r²SCAN+rVV10 predicts that La$_{4}$SBr$_{5}$ (C2/m) has a mean net atomic charge of La from Bader analysis of 1.45 e, a mean net atomic charge of S from Bader analysis of -1.89 e and a mean net atomic charge of Br from Bader analysis of -0.78 e.